Calculations on Eu(NH3)2(BH4)2 (space group Pbcn) with r2SCAN+rVV10 yield a number of 4f electrons per europium atom in filled states of 7.0, a band center ε_4f − E_VBM of occupied Eu states of -0.14 eV, a number of 2p electrons per boron atom in filled states of 2.7 and a band center ε_2p − E_VBM of occupied B states of -5.86 eV.